Calculated properties

Ga2MgGeP4 [I-42m, No. 121] | r2SCAN | strength of the strongest infrared line: 974 km/mol per formula unit | strength per volume of all the infrared lines: 16.26 km/mol per Å³ | share of the strongest infrared line in the strength of all: 35 % | highest vibration at Γ, without the longitudinal shift: 405 cm⁻¹
CdCu3O4 [Pm-3n, No. 223] | r2SCAN+U | strength of the strongest infrared line: 1860 km/mol per formula unit | strength per volume of all the infrared lines: 43.28 km/mol per Å³ | share of the strongest infrared line in the strength of all: 50 % | highest vibration at Γ, without the longitudinal shift: 562 cm⁻¹
BiMgSrH [P4/nmm, No. 129] | r2SCAN | strength of the strongest infrared line: 3186 km/mol per formula unit | strength per volume of all the infrared lines: 70.44 km/mol per Å³ | share of the strongest infrared line in the strength of all: 47 % | highest vibration at Γ, without the longitudinal shift: 786 cm⁻¹